Simulation summary

| compound | symmetry | case | method | remark | result |
|---|---|---|---|---|---|
| CuNiLaCa | Amm2 | - | SevenNet-0 (machine-learned potential) | - | bulk modulus 50 GPa |
| CoGe2N2S2 | C2/m | at 2 gigapascals | revTPSS | - | density of states within about 0.2 eV of the Fermi level 0.351 states/eV per atom |
| strontium scandate (SrSc2O4) | Ama2 | -0.5% isotropic strain within the (010) plane | r2SCAN | without LO-TO splitting | highest zone-center phonon 739 cm-1 |
| ordered Ca3In0.5Ga0.5O | Fm-3m | at 4 gigapascals | PBEsol | - | lowest optical phonon at the zone centre (negative if imaginary) 37.15 cm⁻¹ |
| ordered Mg0.5Cd0.25Zn0.25Se | Cm | - | HSE06 | - | volume 26.2 Å³/atom |
| NiYB2 | Amm2 | - | HSE06 | - | bulk modulus 135 GPa |
| AuAlSe2 | P42/m | - | vdW-DF2 | - | formation energy -0.65 eV/atom |
| Ga6PAs4Sb | P3m1 | - | HSE06 | - | formation energy -0.40 eV/atom |